DFT results

## Sn$_2$Te$_3$ (space group Pnma, #62)
r²SCAN results
shear modulus: 8 GPa
Young's modulus: 20 GPa